Calculated properties

| formula | system | functional | remark | core-level C 1s binding-energy shift (relative to C bonded to 3 H and C in gaseous Si(nPr)(OMe)3) [eV] |
|---|---|---|---|---|
| silanol-terminated SiO2 (α-cristobalite, (101) face) with 4.9 single ≡Si–OH sites per nm² | C atom (in C4H11O2Si; bonded to 3 H and C) of the adsorbed product of the step O-Si(nPr)(OMe)2* + H2O → O-Si(nPr)(OH)(OMe)* + MeOH (earlier: Si(nPr)(OMe)3 binds at O-H and loses OMe as MeOH), adsorbed at an areal density of 0.61/nm² | PBEsol ΔSCF on r2SCAN+rVV10 geometries | not checked against measurements; the product may have lower forms | -0.41 |